{"formula": "transition state for the gas-phase ligand-exchange reaction MoO2Cl2 + Si2H6 → MoH(O)2Cl + SiH3SiH2Cl", "case": "singlet path", "xc": "ωB97X-D3(BJ)", "distance between the Si and Cl atoms of the bond being made [Å]": 2.36, "Mayer bond order of the incipient Si···Cl bond": 0.60}
{"formula": "amorphous In-Zn oxide (In:Zn = 1:3)", "case": "Zn atom (bonded to 4 O; 3.56 Å from the defect) at an O vacancy (charge +2; the missing O was bonded to 1 In and 3 Zn; nearest metals Zn at 1.9 Å, In at 2.6 Å, Zn at 2.7 Å, Zn at 2.7 Å and Zn at 3.1 Å)", "xc": "HSE06 on r2SCAN geometries", "remark": "such values missed their lab check; a learned potential made the glass", "C_Q (e²qQ/h) of ⁶⁷Zn [MHz]": 14.0}
{"formula": "isolated system of one neutral nickel atom and one neutral lead atom", "case": "lowest electronic state found, classical scattering by the repulsive part of the potential, by centre-of-mass energy", "xc": "scalar-relativistic MP2", "remark": "not checked against measurements; less sure, as one determinant describes the pair poorly; far from CCSD(T), as second order isn't enough", "cross section for momentum transfer at an energy of 100 eV [Å²]": 4.71, "cross section for momentum transfer at an energy of 300 eV [Å²]": 3.04}
{"formula": "gas-phase GaHFCl fragmenting into GaFCl and atomic hydrogen", "xc": "CCSD(T)//ωB97X-D3(BJ)", "remark": "not checked against measurements", "bond dissociation energy D_0 [eV]": 3.39}
{"formula": "hydroxylated (-111) face of monoclinic-phase HfO2 bearing 2.3 terminal and 2.3 bridging OH groups per square nanometer", "case": "surface Hf atom (bonded to 6 O, and to S of the adsorbate; 1.6 Å below the adsorbate-free surface's top heavy atom) beside intact adsorbed thiophene, coverage 0.76 per nm²", "xc": "r2SCAN ΔSCF on r2SCAN+rVV10 geometries", "remark": "its lab check passed, but had no case like this; its calibration, in a metal, may not carry over; less sure for a transition metal in a compound", "Hf 4f7/2 core ionization energy (relative to the vacuum level of the surface with no adsorbate, calibrated using one experimental peak) [eV]": 21.53}
{"formula": "the gas-phase dissociative electron attachment e⁻ + GeMe2I2 → GeMe2I + I⁻", "xc": "r2SCAN-D4//ωB97X-D3(BJ)", "remark": "not checked against measurements", "thermochemical onset at 0 K [eV]": -0.16}
{"formula": "1,2,4-triazole adsorbed on bare α-MoO3(010)", "case": "coverage 0.77 per nm², intact", "xc": "r2SCAN+rVV10", "deformation energy of the surface [eV]": 0.04, "deformation energy of the adsorbate [eV]": 0.00, "interaction energy between the deformed adsorbate and the deformed surface [eV]": -0.43, "change in nonlocal dispersion energy on adsorption [eV]": -0.21}
{"formula": "encounter complex of Ru(C6H6) and SiH2Cl2 en route to the oxidative-addition product Ru(SiH2Cl)(C6H6)Cl in the gas phase", "case": "triplet", "xc": "ωB97X-D3(BJ) (ωB97X-V for some structures)", "entropy difference ΔS vs. free reactants (298 K, 1 bar) [J/(mol K)]": -124.8}
{"formula": "reaction Al(EtCp)* → Al* + (EtCp)* on Al/Co-terminated CoAl(110)", "xc": "harmonic transition-state theory on optB88-vdW//rev-vdW-DF2", "remark": "the same calculation in rev-vdW-DF2 missed its lab check on barriers; DFT didn't follow the whole path", "base-10 logarithm of the forward reaction rate constant in s⁻¹ at 200 °C": 2.2, "base-10 logarithm of the forward reaction rate constant in s⁻¹ at 300 °C": 4.0, "base-10 logarithm of the forward reaction rate constant in s⁻¹ at 400 °C": 5.2, "log10 kb (s⁻¹ per site, unit coverages) at 300 °C": 8.5, "log10 of the reaction probability per incident gas molecule at 300 °C": 0.0}
{"formula": "aqueous conversion of [Bi(C2H5O7P2)(OH)(H2O)4]⁻ (distorted pentagonal bipyramidal, singlet, ligand bound by 2 phosphoryl O, protonated at alcohol O and phosphoryl O) to [Bi(C2H5O7P2)(OH)(H2O)2]⁻ (octahedral, singlet, ligand bound by 1 alcohol OH and 2 phosphoryl O, protonated at coordinated alcohol O and phosphoryl O)", "case": "balanced by liquid water; ligand, in any protonation state: 1-hydroxyethane-1,1-diphosphonate", "xc": "PBE0-D3(BJ)/SMD//B3LYP-D4 with no outer waters", "remark": "not checked against measurements", "standard free energy change ΔG° at 25 °C [kJ mol⁻¹]": 1.0}
{"formula": "surface reaction Al(N(CH3)2)3Cl(ads) → Al(N(CH3)2)2Cl(ads) + N(CH3)2(ads) on aluminum-terminated Al3Ti(110)", "xc": "r2SCAN+rVV10//rev-vdW-DF2", "remark": "this method puts whole depositions too far uphill", "reaction energy E_rxn, non-interacting separate adsorbates [eV]": -0.99}
{"formula": "an extra Y atom in amorphous Si4O5N2", "case": "Fermi level at mid-gap", "xc": "PBEsol on r2SCAN geometries", "remark": "not checked against measurements; a learned potential made the glass", "lowest-energy charge state [e]": 1}